First-principles data

Formula & System & Functional & Remark & Result \\
\hline
amorphous oxide of In and Ga in the atomic ratio 1:2 & O atom (of a hydroxyl; neighbours Ga at 1.87 Å (which has 4 O), Ga at 2.20 Å (5 O), Ga at 2.31 Å (5 O); H at 1.008 Å; 1.01 Å from the defect) at interstitial H (charge +1; as a hydroxyl; nearest metals Ga at 2.2 Å, Ga at 2.4 Å, Ga at 2.7 Å, Ga at 2.7 Å and Ga at 2.8 Å) & HSE06 on r2SCAN geometries & such values missed their lab check; a learned potential made the glass; includes a lasting rearrangement of the glass; the sign means little, as η is near 1 & ¹⁷O NMR quadrupolar coupling parameter C_Q 4.54 MHz; electric field gradient asymmetry parameter 0.78 \\
amorphous mixed oxide of indium, gallium and zinc in the atomic proportions 1:4:1 & O atom (bonded to 1 In and 2 Ga; 2.69 Å from the defect) at interstitial H (charge +1; as a hydroxyl; nearest metals Ga at 2.4 Å, In at 2.8 Å, Ga at 2.8 Å, Ga at 3.0 Å and In at 3.1 Å) & HSE06 on r2SCAN geometries & such values missed their lab check; a learned potential made the glass & ¹⁷O NMR quadrupolar coupling parameter C_Q -4.63 MHz \\
amorphous oxide of Ga and Zn in the atomic ratio 1:2 & O atom (bonded to 1 Ga and 3 Zn; 2.97 Å from the defect) at an O vacancy (charge +2; the missing O was bonded to 2 Ga and 2 Zn; nearest metals Zn at 2.1 Å, Ga at 2.2 Å, Ga at 2.5 Å, Zn at 2.6 Å and Zn at 3.1 Å) & r2SCAN & such values missed their lab check; a learned potential made the glass; includes a lasting rearrangement of the glass; the sign means little, as η is near 1 & ¹⁷O NMR quadrupolar coupling parameter C_Q -3.81 MHz; electric field gradient asymmetry parameter 0.94 \\
amorphous mixed oxide of indium, gallium and zinc in the atomic proportions 10:1:1 & O atom (bonded to 3 In and 1 Ga; to 2 In and 1 Ga without the defect; 2.43 Å from the defect) at interstitial H (charge -1; as H on metal; nearest metals Zn at 1.9 Å, Ga at 2.0 Å, In at 2.1 Å, In at 3.1 Å and In at 3.1 Å) & r2SCAN & such values missed their lab check; a learned potential made the glass; usually not the lowest form at this charge & ¹⁷O NMR quadrupolar coupling parameter C_Q 2.17 MHz; electric field gradient asymmetry parameter 0.83 \\